First-principles data

Cr₄ZnC₂As [P-6m2] / DFT-r2SCAN / G 76.4 GPa / Young's modulus 192 GPa / lateral contraction ratio ν 0.26 / ρ 6.42 g cm⁻³ / bulk modulus of elasticity 132 GPa / elastic anisotropy (universal index) 0.07